DFT results

tetragonal HfZrGe2O8 [I-4]
functional: DFT-r2SCAN
calculated band-gap energy: 4.74 eV

Ga4AlP5 [Cm]
functional: DFT-PBE
length of lattice vector a: 12.91 Å
unit-cell parameter b: 3.894 Å
unit-cell parameter c: 9.534 Å